Calculated properties

At the r2SCAN+rVV10 shifted to the HSE06 gap level, C$_{12}$H$_{10}$Br$_{2}$ [C2/c] shows an onset of direct absorption at 1 per μm of 3.74 eV, a calculated onset above band gap of 0.05 eV, an onset of direct absorption at 10 per μm of 3.78 eV, a direct absorption at 589 nm of 0.00 per μm and an efficiency of an ideal solar cell 0.5 μm thick by direct absorption of 0.4 %.